| Formula | Symmetry | Case | Method | Result |
|---|---|---|---|---|
| Pd2Ti | I4/mmm, #139 | - | MACE-MPA-0 (machine-learned potential) | average volume per atom 15.7 Å³/atom |
| InLaMgSr | P4mm, #99 | (110) surface, 5.6 Å thin film | DFT-r2SCAN | work function φ 2.83 eV |
| NiCaSi2 | Cmcm, #63 | - | DFT-PBEsol | density of electronic states g(E) within roughly 0.2 eV on either side of the Fermi level 0.408 states/eV per atom; G_H 56.73 GPa; Hill Young's modulus E_H 143.8 GPa; Poisson's ratio (Hill) 0.267; polycrystalline longitudinal sound velocity 6.743 km/s; aggregate shear-wave velocity V_S 3.800 km/s |
| MoLiS2 | P-1, #2 | Se_{S} defect (site 3 of 4), site fraction 1/24 | r2SCAN+rVV10 | energy of substitution 0.65 eV |